{"formula": "Si hopping along Si⁴⁺-O-Si⁴⁺ in amorphous SiO2 with an oxygen vacancy (across 3: Si-O-Si 118°)", "xc": "DFT-HSE06", "remark": "the structure didn't stay intact", "energy change in the hop [eV]": 3.19}